According to r2SCAN+rVV10, a (21-34)-oriented LiBiPo2 surface in R-3m, rhombohedral has a surface formation energy of 0.4 J/m^2.
According to r²SCAN, the (110) surface of grossular (Ca3Al2Si3O12) has a surface formation energy of 1.7 J/m^2.
At the r²SCAN level, the (221) surface of NbFe4Si2 in P42/mnm shows a surface formation energy of 2.1 J/m^2.
At the r²SCAN level, a (110)-oriented rock-salt LiBr surface shows a surface formation energy of 0.2 J/m^2.